Computed values

crystal, symmetry, case, theory, remark, result
V_O–H complex with a single H in low-density a-InGaZnO4 (density 5.24 g/cm³), -, "charge 0, H coordinated by 2 Zn (1.64 Å, 1.78 Å), nearest-neighbour O of H at 2.50 Å", r2SCAN meta-GGA, a learned potential made the glass, Bader charge of H -0.44 e
Pd2Si, P-62m, "H trapped at a vacancy of Si, the lowest of the inequivalent Si sites, H next to 3 Pd", r2SCAN meta-GGA, -, Bader charge of H -0.09 e; Bader volume of H 4.3 Å³
HfN, Fm-3m, "H at an interstitial site (H_i), most stable position, H coordination: 4 Hf + 4 N", r2SCAN meta-GGA, -, Bader charge of H -0.52 e; Bader volume of H 3.4 Å³
H interstitial in amorphous In-Zn-O (In:Zn = 1:3), -, "charge 0, H coordinated by 2 Zn (1.73 Å, 2.13 Å), nearest-neighbour O of H at 2.12 Å", r2SCAN meta-GGA, a learned potential made the glass, Bader charge of H -0.13 e
H interstitial in amorphous In-Ga-Zn-O (In:Ga:Zn = 2:2:1), -, "charge 0, H coordinated by 2 Zn (2.03 Å, 2.06 Å), nearest-neighbour O of H at 2.22 Å", r2SCAN meta-GGA, a learned potential made the glass, Bader charge of H -0.06 e
O vacancy occupied by a single H atom in amorphous In-Ga-Zn-O (In:Ga:Zn = 3:1:2), -, "charge 0, H coordinated by 2 In (1.93 Å, 2.05 Å), nearest-neighbour O of H at 2.56 Å", r2SCAN meta-GGA, a learned potential made the glass, Bader charge of H -0.43 e
Rh, Fm-3m, interstitial H at the coherent twin boundary on (111), r2SCAN meta-GGA, -, Bader charge of H (on the lowest site in the fault) -0.12 e; distance from H to its nearest atom (on the lowest site in the fault) 1.941 Å; Bader charge of H (far from the fault) -0.10 e; distance from H to its nearest atom (far from the fault) 1.939 Å; relaxation volume (far from the fault) 2.5 Å³
H interstitial in amorphous In-Ga-O (In:Ga = 1:1), -, "total charge 0, r(Ga–H) = 1.92 Å, r(H···O) = 2.11 Å to the nearest O", r2SCAN meta-GGA, a learned potential made the glass, Bader charge of H -0.08 e
an O vacancy holding one H in amorphous In-Ga-Zn oxide (In:Ga:Zn = 4:1:1), -, "charge 0, with H bonded to In at 1.78 Å, and 2.70 Å from the nearest O", r2SCAN meta-GGA, a learned potential made the glass, Bader charge of H -0.42 e
added hydrogen atom in amorphous Ni50Zr50, -, "2.05, 2.08, 2.10 and 2.19 Å from four nearby zirconium atoms, at one cell's lowest-energy site", r2SCAN meta-GGA, a learned potential made the glass, Bader charge of H -0.77 e; rough partial volume of H 1.3 Å³; largest displacement of a host atom (one of Ni) 0.08 Å
"O vacancy with one H inside, in amorphous GaZnO (cation ratio Ga:Zn = 1:2)", -, "Ga–H–Zn bridge in charge state 0, Ga–H 1.67 Å, H–Zn 1.75 Å, min. H···O separation 2.75 Å", r2SCAN meta-GGA, a learned potential made the glass, Bader charge of H -0.44 e
Si, Fd-3m, "(111) cleavage through a layer of interstitial H, H on the relaxed fracture surface, cleaved across a 2.36 Å interplanar gap, 15.61 H atoms/nm² in the plane (2 per primitive planar cell), neutral supercell", r2SCAN meta-GGA, -, Bader charge of H -0.63 e; shortest H-Si distance 1.493 Å; height of H above the outermost host atom 1.49 Å
an O vacancy holding one H in amorphous In-Ga-Zn oxide (In:Ga:Zn = 1:4:1), -, "charge 0, with H bonded to Ga at 1.67 Å, Ga at 2.16 Å, and 2.35 Å from the nearest O", r2SCAN meta-GGA, a learned potential made the glass, Bader charge of H -0.28 e
an O vacancy holding one H in amorphous In-Zn oxide (In:Zn = 1:2), -, "charge 0, with H bonded to Zn at 1.62 Å, Zn at 1.64 Å, and 2.60 Å from the nearest O", r2SCAN meta-GGA, a learned potential made the glass, Bader charge of H -0.40 e
GaAs, F-43m, "interstitial H at the coherent twin boundary on (111), a rotation twin, charge +1", r2SCAN (VASP), -, Bader charge of H (on the lowest site in the fault) -0.3 e; shortest H-As distance (on the lowest site in the fault) 1.541 Å; Bader charge of H (far from the fault) -0.3 e; shortest H-As distance (far from the fault) 1.537 Å
H interstitial in amorphous In-Ga-Zn-O (In:Ga:Zn = 1:1:2), -, "charge 0, H coordinated by 2 Zn (1.67 Å, 1.71 Å), nearest-neighbour O of H at 2.35 Å", r2SCAN meta-GGA, a learned potential made the glass, Bader charge of H -0.24 e